Simulation summary

* bare monoclinic HfO2(-111), surface Hf atom (bonded to 6 O, and to O of the adsorbate; 1.1 Å below the adsorbate-free surface's top heavy atom) beside the adsorbed product of the step MoO2Cl2 → MoO2Cl* + Cl*, coverage 0.76 per nm²: PBEsol ΔSCF on r²SCAN+rVV10 geometries (remark: its lab check passed, but had no case like this; its calibration, in a metal, may not carry over; the product may have lower forms; less sure for a transition metal in a compound) E_B(Hf 4f7/2) (adsorbate-free surface E_vac = 0, calibrated to one experimental line) 21.13 eV